First-principles data

compound	symmetry	method	result
YWFe11	Imm2	r²SCAN	bare plasma frequency ω_pl 2.44 eV; v_F,rms 2.24 ×10⁵ m/s; product of resistivity and mean free path 20.3 ×10⁻¹⁶ Ω m²; smallest principal plasma frequency 2.20 eV; plasma frequency along the direction where it is highest 2.56 eV; ρλ product along the best axis 18.9 ×10⁻¹⁶ Ω m²
Li3LaP2	P-3m1	r²SCAN	r2SCAN gap without SOC 0.88 eV
MgNi7Sb2	I4/mmm	r²SCAN	shortest Mg–Ni distance 2.54 Å; nearest-neighbour Ni–Ni distance 2.54 Å; shortest Ni–Sb distance 2.54 Å
Rb2Li2PdO4	C2/m	r²SCAN	abs(C_Q) for Li 0.259 MHz; highest-frequency Li NQR line 0.130 MHz
Hf3Cu2Zn3	P-62m	r²SCAN	bare plasma frequency ω_pl 3.62 eV; v_F,rms 3.27 ×10⁵ m/s; product of resistivity and mean free path 12.8 ×10⁻¹⁶ Ω m²; smallest principal plasma frequency 2.39 eV; plasma frequency along the direction where it is highest 5.29 eV; ρλ product along the best axis 6.11 ×10⁻¹⁶ Ω m²
half-Heusler HoPdBi	-	r²SCAN	real permittivity ε′ at 633 nm 17; imaginary dielectric function ε_2(633 nm) 16
tetragonal LaOCl	P4/nmm	r²SCAN	abs(C_Q) for O 0.105 MHz; highest-frequency O NQR line 0.031 MHz; electric field gradient V_zz at Cl -0.64 ×10²¹ V/m²; electric field gradient asymmetry η at the chlorine nucleus 0.00; abs(C_Q) for Cl 1.26 MHz; highest-frequency Cl NQR line 0.632 MHz
W2Ni3Si	P63/mmc	r²SCAN	CIELAB lightness L* 79; CIELAB red-green coordinate a* 0.00; CIE b* 3; chroma C* 3